Calculated properties

Within optPBE-vdW, Sb2S2Se (space group R-3m, #166) is found to have a lowest optical phonon at the zone centre (negative if imaginary) of 52.10 cm⁻¹.
Sn4TiS4Se6 (space group P3m1, #156) (+0.75% biaxial strain parallel to (0001)) was studied in vdW-DF3-opt1, where its theoretical band gap equals 0.19 eV.
MoPbO4 (space group P213, #198) was studied in PET-OMAD-S (machine-learned potential), where its highest zone-centre vibration of the computed cell equals 905.1 cm⁻¹.
Within MS2, Y3RhAl3Ge2 (space group P-62m) is found to have a volume of 19.5 Å³/atom.